DFT results

r²SCAN on HSE06 geometries gives Ni_{Zr} in monoclinic zirconia (P2_1/c) (charge 0, spin 1, about C1 symmetry, nucleus: Ni with 6 O at 1.86 to 2.18 Å, part of the defect and with the most spin) (remark: transition-metal guests' couplings missed their lab check; a lower, rearranged state exists; much of the isotropic part may be the PAW potential's error; the orbital term is left out, and may be large) an isotropic ⁶¹Ni hyperfine interaction of 19.5 MHz.